DFT results

Cu2InScO4 in P2/m by r2SCAN => θD^el 385.4 K
tetragonal Nb-Au-Ag compound NbAu₂Ag in P4/mmm by PBEsol => θD^el 239.0 K
GaAl2N2P in Cm by PET-OMat-S (machine-learned potential) => θD^el 657.8 K
rhombohedral Ba₂CaB₂O₆ in R3̄m by PBEsol => θD^el 304.6 K